Simulation summary

HSE06 gives Pt_Si in diamond cubic silicon (charge +1, spin 1/2, about C3v symmetry, nucleus: Si with 4 Si at 2.35 to 2.37 Å, 6.04 Å from the atom with the most spin, mean of 3 alike) a net unpaired spin inside the atomic Voronoi polyhedron of 0.038 electrons, a s-projected spin magnetization within the atom's PAW sphere of 0.003 electrons, a p-orbital spin population in the atom's PAW sphere of 0.015 electrons and a d-orbital spin population in the atom's PAW sphere of 0.001 electrons.